compound  symmetry  theory  result
CrScO4  Fddd  r2SCAN+U  mean phonon frequency 381 cm-1; Debye temperature of the mean phonon frequency 732 K; widest phonon gap 301 cm-1; zero point energy 70.9 meV/atom; isochoric specific heat at 298 K 0.695 J/(g K)
CaBe2Ge2-type Co2UP2  -  DFT (r2SCAN)  mean phonon frequency (U) 104 cm-1; mean phonon frequency (Co) 221 cm-1; mean phonon frequency (P) 313 cm-1
SnAg2Te2S  Cmc21  r2SCAN+rVV10  mean phonon frequency 118 cm-1; Debye temperature of the mean phonon frequency 227 K; widest phonon gap 30 cm-1; zero point energy 22.0 meV/atom; isochoric specific heat at 298 K 0.232 J/(g K)
aluminum nitride  -  DFT (r2SCAN)  mean phonon frequency (Al) 437 cm-1; mean phonon frequency (N) 627 cm-1